PdSi2P3 in Imm2 / MACE-MPA-0 (machine-learned potential) / bulk modulus: 111 GPa
AlGa2HgBa in I-4m2 / HSE06 hybrid DFT / bulk modulus: 51 GPa
Pb3BaSe4 in Cmmm / PET-OMAD-S (machine-learned potential) / bulk modulus: 44 GPa
Hg6Se5S in C2 / MACE-MPA-0+D3(BJ) (machine-learned potential) / bulk modulus: 30 GPa
Al4PAs3 in Amm2 / GFN1-xTB (tight binding) / bulk modulus: 69 GPa
ZrMgO3 in R-3c / DFT (PBEsol) / bulk modulus: 181 GPa
OsNbSb in F-43m / GAM / bulk modulus: 175 GPa
Li9NSe3 in Pm-3m / DFT (PBEsol) / bulk modulus: 44 GPa
TaTiSi3C5 in P3m1 / HSE06 hybrid DFT / bulk modulus: 210 GPa
SnAu3Cu2 in C2/m / DFT (PBEsol) / bulk modulus: 104 GPa
RuHf2N in Immm / PET-OMat-S (machine-learned potential) / bulk modulus: 155 GPa
AgCo2La in P4/mmm / DFT (PBEsol) / bulk modulus: 106 GPa
Sc3MgO in Pm-3m / HSE12 / bulk modulus: 93 GPa
Mg2PtAg in P4/mmm / DFT (PBEsol) / bulk modulus: 93 GPa
SnCdAu2Te4 in I-42m / DFT (PBEsol) / bulk modulus: 50 GPa
Ag2Cu2Ni in Cm / DFT (PBEsol) / bulk modulus: 154 GPa
CuYOSe in P4/nmm / DFT (PBEsol) / bulk modulus: 93 GPa
Al2GaSbP2 in Cm / PET-MAD-S 1.6 (machine-learned potential) / bulk modulus: 68 GPa
Pb2SrCs2Se4 in C2/m / SevenNet-l3i5 (machine-learned potential) / bulk modulus: 16 GPa
Zn2LaBaSb2 in P-3m1 / PET-MAD-S 1.6 (machine-learned potential) / bulk modulus: 48 GPa
TaIn2AsO8 in Cmmm / HSE06 hybrid DFT / bulk modulus: 201 GPa
HfScC2 in P6_3/mmc / MACE-MPA-0 (machine-learned potential) / bulk modulus: 205 GPa
HfNi2Ge2 in I4/mmm / DFT (PBEsol) / bulk modulus: 169 GPa
NbAl in P-6m2 / DFT (PBEsol) / bulk modulus: 147 GPa
Al3P2As in Pmm2 / PET-OMAD-S (machine-learned potential) / bulk modulus: 78 GPa
Al3Zr in R-3m / DFT (PBEsol) / bulk modulus: 109 GPa
Al2MoFe3 in P3m1 / HSE06 hybrid DFT / bulk modulus: 141 GPa
GaPd2ZnSr in I-4m2 / DFT (PBEsol) / bulk modulus: 84 GPa
AuAgYMg in I4/mmm / DFT (PBEsol) / bulk modulus: 80 GPa
RhEuSi in P4/nmm / HSE06 hybrid DFT (remark: doubtful: it relaxed to a cell whose proportions differ from the given one's by over 8%) / bulk modulus: 40 GPa
Zr3C2 in P-3m1 / DFT (PBEsol) / bulk modulus: 150 GPa
AlCu2Co in Pmmm / DFT (PBEsol) / bulk modulus: 179 GPa